DFT results

revPBE gives tetragonal TlAlSb2 [P-4m2] (+4.5% shear strain between [100] and [001]) a calculated energy gap of 0.00 eV.
DFT (LDA) gives FePtPdNi [Pmmm] (-1% uniaxial strain along [010]) a net magnetic moment μ of 1.15 Bohr magnetons per atom.
DFT (LDA) gives tetragonal MgScLuO4 [I4mm] a formation energy from the elements of -3.27 eV atom⁻¹.
DFT-PBE gives hexagonal K5NaS3 [P-62m] (remark: without LO-TO splitting) a top zone-centre optical mode of 276 cm^-1.